DFT results

| Compound | Symmetry | Case | Theory | Remark | ω<sub>max</sub>(Γ) [cm^-1] |
|---|---|---|---|---|---|
| Au<sub>2</sub>LaZn<sub>2</sub> | I4/mmm | - | DFT-r2SCAN | without LO-TO splitting | 162 |
| N<sub>3</sub>ScZr<sub>2</sub> | P-3m1 | lattice parameters set to YZr<sub>2</sub>N<sub>3</sub> values | DFT-r2SCAN | without LO-TO splitting | 472 |
| Ag<sub>2</sub>Au<sub>2</sub>BaCa | P-3m1 | - | SevenNet-l3i5 (machine-learned potential) | without LO-TO splitting | 151 |
| Al<sub>3</sub>NbO<sub>7</sub> | Cmcm | - | r2SCAN+D3(BJ)-ATM | without LO-TO splitting | 1117 |
| Ag<sub>3</sub>FO<sub>4</sub>Se | P-43m | - | DFT-PBEsol | without LO-TO splitting | 761 |
| AsBiLa<sub>3</sub>Sb | C2/c | at a pressure of 1 GPa | DFT-r2SCAN | without LO-TO splitting | 152 |
| ordered Zn<sub>0.8</sub>Hg<sub>0.2</sub>Te | R3m | lattice parameters set to Cd<sub>4</sub>HgTe<sub>5</sub> values | DFT-r2SCAN | without LO-TO splitting | 160 |
| Cd<sub>5</sub>SSe<sub>3</sub>Te | R3m | - | DFT-r2SCAN | without LO-TO splitting | 275 |